Computed values

## bixbyite In₂O₃ [No. 206], Zr–vacancy complex (Zr(In)–V(In)), most stable configuration on the diffusion path
HSE06 hybrid DFT results
remark: a rival form or path lies close; not checked against measurements
relaxation volume in charge state -2 with the Fermi level at the valence band maximum: 5.7 Å³
Ω_rel for q = -2 with E_F at the conduction-band minimum: -6.2 Å³

## beta-Si₃N₄ [No. 176], As–vacancy complex (As(N)–V(N)), most stable configuration on the diffusion path
HSE06 hybrid DFT results
remark: not checked against measurements
relaxation volume in charge state +1 with the Fermi level at the valence band maximum: 10.9 Å³
Ω_rel for q = +1 with E_F at the conduction-band minimum: 13.2 Å³